{"compound": "first intermediate in the aqueous cleavage of the Hf-N bond of Hf(OH)3-NHHf(OH)3 (a cluster model of the oxidised surface of a nitride of Hf) by H2O2 (keeping its O-O bond)", "system": "3 further explicit waters, etchant at 1 mol/L, a path on which the metal first binds the new group; at this point: with the bond whole and a new group other than water on the metal", "method": "ωB97M-V/SMD//B3LYP-D4", "Hf-N Wiberg bond order (bond to the leaving group)": 0.39, "net atomic charge of the hafnium centre from intrinsic atomic orbitals [e]": 1.68, "intrinsic atomic orbital (IAO) charge of the departing nitrogen [e]": -0.98}
{"compound": "third intermediate in the aqueous cleavage of the Hf-N bond of Hf(NH2)3-NHHf(NH2)3 (a cluster model of a nitrogen-rich nitride of Hf) by H3PO4", "system": "3 further explicit waters, etchant at 1 mol/L, a path on which the metal first binds the new group; at this point: with the bond whole and a new group other than water on the metal", "method": "ωB97M-V/SMD//B3LYP-D4", "Hf-N Wiberg bond order (bond to the leaving group)": 0.46, "net atomic charge of the hafnium centre from intrinsic atomic orbitals [e]": 1.63, "intrinsic atomic orbital (IAO) charge of the departing nitrogen [e]": -0.96}
{"compound": "second transition state in the aqueous cleavage of the Hf-N bond of Hf(OH)3-NH2 (a cluster model of the oxidised surface of a nitride of Hf) by HCl", "system": "3 further explicit waters, etchant at 1 mol/L, its parts already together, a path on which the metal first binds the new group; at this point: Hf-N breaks and H transfer", "method": "ωB97M-V/SMD//B3LYP-D4", "Hf-N Wiberg bond order (bond to the leaving group)": 0.07, "net atomic charge of the hafnium centre from intrinsic atomic orbitals [e]": 1.68, "intrinsic atomic orbital (IAO) charge of the departing nitrogen [e]": -0.84}
{"compound": "the second transition state in the aqueous cleavage of the Hf-N bond of Hf(NH2)3-NHHf(NH2)3 (a cluster model of a nitrogen-rich nitride of Hf) by HF", "system": "3 further explicit waters, etchant at 1 mol/L, a path on which the metal first binds the new group; at this point: Hf-N breaks", "method": "ωB97M-V/SMD//B3LYP-D4", "Hf-N Wiberg bond order (bond to the leaving group)": 0.04, "net atomic charge of the hafnium centre from intrinsic atomic orbitals [e]": 1.58, "intrinsic atomic orbital (IAO) charge of the departing nitrogen [e]": -0.99}
{"compound": "third transition state in the aqueous cleavage of the Hf-N bond of Hf(OH)3-NH2 (a cluster model of the oxidised surface of a nitride of Hf) by HF2⁻", "system": "3 further explicit waters, etchant at 1 mol/L, a path on which the metal first binds the new group; at this point: Hf-N breaks", "method": "ωB97M-V/SMD//B3LYP-D4", "Hf-N Wiberg bond order (bond to the leaving group)": 0.07, "net atomic charge of the hafnium centre from intrinsic atomic orbitals [e]": 1.82, "intrinsic atomic orbital (IAO) charge of the departing nitrogen [e]": -0.84}
{"compound": "transition state in the aqueous cleavage of the Hf-N bond of Hf(OH)3-NH2 (a cluster model of the oxidised surface of a nitride of Hf) by water", "system": "3 further explicit waters, in pure water, hydrolysis; at this point: Hf-N breaks", "method": "ωB97M-V/SMD//B3LYP-D4", "Hf-N Wiberg bond order (bond to the leaving group)": 0.06, "net atomic charge of the hafnium centre from intrinsic atomic orbitals [e]": 1.79, "intrinsic atomic orbital (IAO) charge of the departing nitrogen [e]": -0.85}
{"compound": "the first transition state in the aqueous cleavage of the Hf-N bond of Hf(OH)3-NHHf(OH)3 (a cluster model of the oxidised surface of a nitride of Hf) by H3PO4", "system": "3 further explicit waters, etchant at 1 mol/L, a path on which the metal first binds the new group; at this point: Hf-O forms", "method": "ωB97M-V/SMD//B3LYP-D4", "Hf-N Wiberg bond order (bond to the leaving group)": 0.48, "net atomic charge of the hafnium centre from intrinsic atomic orbitals [e]": 1.80, "intrinsic atomic orbital (IAO) charge of the departing nitrogen [e]": -0.98, "WBI(Hf–O, forming)": 0.04}
{"compound": "second transition state in the aqueous cleavage of the Hf-N bond of Hf(OH)3-NH2 (a cluster model of the oxidised surface of a nitride of Hf) by HF", "system": "3 further explicit waters, etchant at 1 mol/L, a path on which the metal first binds the new group; at this point: Hf-N breaks", "method": "ωB97M-V/SMD//B3LYP-D4", "Hf-N Wiberg bond order (bond to the leaving group)": 0.08, "net atomic charge of the hafnium centre from intrinsic atomic orbitals [e]": 1.80, "intrinsic atomic orbital (IAO) charge of the departing nitrogen [e]": -0.84}